Calculated properties

amorphous In-Ga-Zn-O (In:Ga:Zn = 10:1:1), In atom (with a share of the trapped electrons; neighbours O at 2.06, 2.21, 2.22, 2.24 and 2.29 Å; nearest metal In at 3.03 Å; 2.75 Å from the defect) at interstitial H (charge -1; as a hydroxyl; nearest metals Zn at 2.5 Å, In at 2.6 Å, In at 2.8 Å, In at 2.9 Å and In at 3.3 Å) by LAK ΔSCF on r2SCAN geometries (remark: not checked against measurements; a learned potential made the glass; it may ionize in a larger cell; metals trap two of the electrons, and in HSE06 such forms are almost never as stable as charge +1; without the cell's charged background, about 0.2 eV higher per unit of positive charge) -> core-level In 3d binding-energy shift (relative to its element's mean in the defect-free film) -0.44 eV